{"formula": "CuRh2Se4", "sg": "I4_1/amd", "xc": "DFT-PBEsol", "density of states within about 0.4 eV of the Fermi level [states/eV per atom]": 0.444}
{"formula": "ScHfPd6", "sg": "P63/mmc", "case": "neutral Sc-on-Pd antisite (site 2 of 2), 32-atom cell", "xc": "hybrid DFT (HSE06)", "density of states within about 0.4 eV of the Fermi level [states/eV per atom]": 0.231}
{"formula": "Rh3Ga5", "sg": "P-1", "case": "Hg_Ga defect (site 2 of 5), 1 out of 20", "xc": "r2SCAN+rVV10", "density of states within about 0.4 eV of the Fermi level [states/eV per atom]": 0.258}
{"formula": "Si2CGe", "sg": "Cm", "xc": "GFN1-xTB (tight binding)", "density of states within about 0.4 eV of the Fermi level [states/eV per atom]": 0.120}
{"formula": "TaW3S2Se6", "sg": "P-6m2", "case": "Sb_Se defect (site 1 of 3), 1 out of 18", "xc": "rVV10", "density of states within about 0.4 eV of the Fermi level [states/eV per atom]": 0.230}
{"formula": "Pt3TeSSe4", "sg": "P3m1", "case": "Bi_Te defect, 1 out of 4", "xc": "DFT (LDA)", "density of states within about 0.4 eV of the Fermi level [states/eV per atom]": 0.276}
{"formula": "CrSi2-type TaGe2", "case": "Na_Ta defect, dopant: Na, 11.1%", "xc": "DFT (r2SCAN)", "density of states within about 0.4 eV of the Fermi level [states/eV per atom]": 0.301}
{"formula": "ZrSnS3Te", "sg": "Cm", "xc": "MVS", "density of states within about 0.4 eV of the Fermi level [states/eV per atom]": 0.137}
{"formula": "MgHf2Zr", "sg": "P4mm", "case": "Zn substituting for Mg, 1 in 9", "xc": "DFT (r2SCAN)", "density of states within about 0.4 eV of the Fermi level [states/eV per atom]": 0.877}
{"formula": "BaSi6", "sg": "Cmcm", "xc": "hybrid DFT (HSE06)", "density of states within about 0.4 eV of the Fermi level [states/eV per atom]": 0.258}
{"formula": "Sc4ZnN3", "sg": "P6_3/mmc", "xc": "DFT (r2SCAN)", "density of states within about 0.4 eV of the Fermi level [states/eV per atom]": 0.362}
{"formula": "Ba3SrRu2O9", "sg": "P-3m1", "case": "Co_Ru defect, 1 out of 6", "xc": "DFT (LDA)", "remark": "doubtful", "density of states within about 0.4 eV of the Fermi level [states/eV per atom]": 0.424, "spin polarisation near the Fermi level [%]": 1.66, "net spin moment of the cell [μB]": 3.361, "largest spin moment on one atom [μB]": 1.174}